Simulation summary

Q: What does r2SCAN+rVV10 give for a surface O atom (bonded to Si, and to Hf of the adsorbate; 0.3 Å below the adsorbate-free surface's top heavy atom) beside the adsorbed product of the step O-H* + Hf(NEt2)4 → O-Hf(NEt2)3* + HNEt2 on α-cristobalite SiO2(101) with 4.9 single silanols per nm² (coverage 0.61 per nm²) (remark: the product may have lower forms)?
A: The oxygen–silicon bond length is 1.59 Å and the bond length between surface O and adsorbate Hf is 1.99 Å.